Computed values

* Ba2Sr2BiSbO [I4mm], at T = 300 K: r2SCAN+rVV10 frequency at 50% cumulative lattice thermal conductivity 34 cm^-1, frequency at 90% cumulative lattice thermal conductivity 140 cm^-1